Calculated properties

When Sr2IrCo (R3m) is calculated with DFT-PBEsol, the net spin moment is 0.37 Bohr magnetons per atom.
We ran DFT-HSE06 on a neutral Ti vacancy (site 2 of 3) in Ti5Pt3Ni2Ge5 (C2) (30-atom cell, from the pure elements) (remark: doubtful: it includes the strain energy of another functional's geometry) and found that its defect formation enthalpy ΔHf is 4.63 eV.